DFT results

According to r2SCAN+rVV10, the reaction AsH2C(CH3)3(g) → AsHC(CH3)3* + H* (dissociative adsorption) at two top atoms that surface each other across a trough (bare Si and bare Si) on otherwise H-covered Si(110) (1.25 nm² cell) (remark: the saddle covers only part of the step) has a d(As–Si) at the TS (bond formed) of 2.83 Å, a d(H–Si) at the TS (bond formed) of 3.17 Å, a TS bond length of the As–H bond that is cleaved of 1.51 Å and a νi(TS), lower bound of 45 cm-1.